Calculated properties

formula	case	functional	remark	in-plane stress σ along the 7.29 Å cell vector (bulk reference at the same strain, + tensile, − compressive) [GPa]	transverse in-plane stress in an equally strained bulk crystal (⊥ to the cell's 7.29 Å side, tension taken as positive) [GPa]	magnitude of the in-plane shear stress along the 7.29 Å cell edge in the bulk crystal at the same strain [GPa]
freestanding ZrO2 membrane with (111) faces and 5 cation layers, derived from the cubic Fm-3m polymorph	at +1.5% biaxial strain, bare, held to its symmetry	r²SCAN+rVV10	not checked against measurements	4.50	4.50	0.00